{"formula": "zinc-blende GaAs", "sg": "F-43m", "case": "Be on Ga's site next to Sn on Ga's site, charge 0, atom: Be with 4 As at 2.29 to 2.30 Å, part of the defect", "xc": "r²SCAN", "Bader charge of Be (ground state) [e]": 1.54}
{"formula": "NiAl", "sg": "#221", "case": "vacancy-mediated Be diffusion, substitutional on the Al site, paired with V_Al", "xc": "r²SCAN", "Bader charge of Be (at the transition state) [e]": 1.43, "magnetic moment of Be (at the transition state) [μB]": 0, "relaxation volume (at the transition state) [Å³]": -5.5, "shortest Be-Ni distance (at the transition state) [Å]": 2.36, "shortest Be-Al distance (at the transition state) [Å]": 2.80}
{"formula": "wurtzite BeO", "sg": "P63mc", "case": "F on O's site next to Li on Be's site, charge 0", "xc": "r²SCAN", "Bader charge of Be (mean over 2 atoms 3.4 Å from the defect's centre) [e]": 1.72}
{"formula": "GaN", "case": "Be-As pair (Be_Ga–As_N), charge +1, atom: Be with 3 N at 1.68 to 1.74 Å and 1 As at 2.21 Å, part of the defect", "xc": "r²SCAN", "Bader charge of Be (ground state) [e]": 1.68}